{"formula": "orthorhombic Ta2NbC3", "sg": "No. 71", "case": "(001) surface plane, 18.9 Å thick film", "xc": "LDA", "remark": "doubtful: it includes the strain energy of another functional's geometry", "surface energy [J/m²]": 4.01}
{"formula": "rhombohedral AuAg", "sg": "No. 166", "case": "(10-10) surface plane, 5.1 Å thick film", "xc": "EAM (force field)", "surface energy [J/m²]": 1.05}